monoclinic YAs3Te6 [P21/m]; r2SCAN+rVV10; formation energy: -0.4 eV per atom
rhombohedral CdIn4As4Se [R3m]; r2SCAN+rVV10; formation energy: -0.4 eV per atom
tetragonal CaNi2SiP [I4mm]; r2SCAN; formation energy: -0.8 eV per atom
tetragonal YbSn intermetallic [P4/mmm]; r2SCAN+rVV10; formation energy: -0.8 eV per atom